First-principles data

DFT-HSE06 gives the (10-10) Zn2CdSe3 surface (space group P31m, No. 157) (18.4 Å slab) an ionization potential of 6.20 eV.
DFT-PBEsol predicts that the (100) Cu2MgSiS4 surface (space group I-42m, No. 121) (8.1 Å slab) has an ionization potential of 5.39 eV.